PBEsol + Boltzmann transport with a constant mean free path predicts that Sn₇Cu₂Ca₆ (C2/m) (crystal structure from r²SCAN, cell edges b, c, a in order of increasing length) (remark: not checked against measurements) has a three-axis-averaged transverse orbital Δρ/ρ(0) at Bℓ = 100 T nm (ℓ the mean free path) of 3.7 %, a three-axis-averaged transverse orbital Δρ/ρ(0) at Bℓ = 1000 T nm (ℓ the mean free path) of 88 %, a three-axis-averaged longitudinal orbital magnetoresistance at Bλ = 100 T·nm of 1.8 % and a three-axis-averaged longitudinal orbital magnetoresistance at Bλ = 1000 T·nm of 25 %.
HSE06 + Boltzmann transport with a constant mean free path predicts that Nb₂C (P-3m1) (r2SCAN lattice parameters and atomic positions) (remark: not checked against measurements; the lattice has imaginary phonons at 295 K in one or more functionals) has a three-axis-averaged transverse orbital Δρ/ρ(0) at Bℓ = 100 T nm (ℓ the mean free path) of 2.3 %, a three-axis-averaged transverse orbital Δρ/ρ(0) at Bℓ = 1000 T nm (ℓ the mean free path) of 84 %, a three-axis-averaged longitudinal orbital magnetoresistance at Bλ = 100 T·nm of 1.6 % and a three-axis-averaged longitudinal orbital magnetoresistance at Bλ = 1000 T·nm of 47 %.
r2SCAN + SOC + Boltzmann transport with a constant mean free path predicts that CuLuAs₂ (P4/nmm) (r2SCAN lattice parameters and atomic positions) (remark: not checked against measurements) has a three-axis-averaged transverse orbital Δρ/ρ(0) at Bℓ = 100 T nm (ℓ the mean free path) of 1.7 %, a three-axis-averaged transverse orbital Δρ/ρ(0) at Bℓ = 1000 T nm (ℓ the mean free path) of 57 %, a three-axis-averaged longitudinal orbital magnetoresistance at Bλ = 100 T·nm of 0.65 % and a three-axis-averaged longitudinal orbital magnetoresistance at Bλ = 1000 T·nm of 10 %.
PBEsol + Boltzmann transport with a constant mean free path predicts that Cu2ZnGeTe4 (I-42m) (r2SCAN structure) (remark: not checked against measurements; without dispersion, so weakly bound layers or chains may lie too far apart; its Fermi surface is small, so slight doping could change this greatly; it has a gap, or nearly one, in some functional, so may be no metal) has a three-axis-averaged transverse orbital Δρ/ρ(0) at Bℓ = 100 T nm (ℓ the mean free path) of 4.7 %, a three-axis-averaged transverse orbital Δρ/ρ(0) at Bℓ = 1000 T nm (ℓ the mean free path) of 170 %, a three-axis-averaged longitudinal orbital magnetoresistance at Bλ = 100 T·nm of 2.7 % and a three-axis-averaged longitudinal orbital magnetoresistance at Bλ = 1000 T·nm of 24 %.
LAK + Boltzmann transport with a constant mean free path gives full-Heusler Pd₂LiGe (r2SCAN lattice parameters and atomic positions) (remark: not checked against measurements; the lattice has imaginary phonons at 295 K in one or more functionals) a three-axis-averaged transverse orbital Δρ/ρ(0) at Bℓ = 100 T nm (ℓ the mean free path) of 0.50 %, a three-axis-averaged transverse orbital Δρ/ρ(0) at Bℓ = 1000 T nm (ℓ the mean free path) of 18 %, a three-axis-averaged longitudinal orbital magnetoresistance at Bλ = 100 T·nm of 0.097 % and a three-axis-averaged longitudinal orbital magnetoresistance at Bλ = 1000 T·nm of 3.7 %.
PBEsol + Boltzmann transport with a constant mean free path gives LuAuIn (P-62m) (r2SCAN structure) (remark: not checked against measurements) a three-axis-averaged transverse orbital Δρ/ρ(0) at Bℓ = 100 T nm (ℓ the mean free path) of 1.4 %, a three-axis-averaged transverse orbital Δρ/ρ(0) at Bℓ = 1000 T nm (ℓ the mean free path) of 34 %, a three-axis-averaged longitudinal orbital magnetoresistance at Bλ = 100 T·nm of 0.68 % and a three-axis-averaged longitudinal orbital magnetoresistance at Bλ = 1000 T·nm of 13 %.
LAK + Boltzmann transport with a constant mean free path predicts that PbMgCa (Pnma) (geometry optimized at the r²SCAN level, axis convention b < a < c) (remark: not checked against measurements; its Fermi surface is small, so slight doping could change this greatly) has a three-axis-averaged transverse orbital Δρ/ρ(0) at Bℓ = 100 T nm (ℓ the mean free path) of 3.2 %, a three-axis-averaged transverse orbital Δρ/ρ(0) at Bℓ = 1000 T nm (ℓ the mean free path) of 130 %, a three-axis-averaged longitudinal orbital magnetoresistance at Bλ = 100 T·nm of 0.68 % and a three-axis-averaged longitudinal orbital magnetoresistance at Bλ = 1000 T·nm of 13 %.
r2SCAN + Boltzmann transport with a constant mean free path gives Ti6Si2B (P-62m) (r2SCAN structure) (remark: not checked against measurements) a three-axis-averaged transverse orbital Δρ/ρ(0) at Bℓ = 100 T nm (ℓ the mean free path) of 0.43 %, a three-axis-averaged transverse orbital Δρ/ρ(0) at Bℓ = 1000 T nm (ℓ the mean free path) of 23 %, a three-axis-averaged longitudinal orbital magnetoresistance at Bλ = 100 T·nm of 0.22 % and a three-axis-averaged longitudinal orbital magnetoresistance at Bλ = 1000 T·nm of 11 %.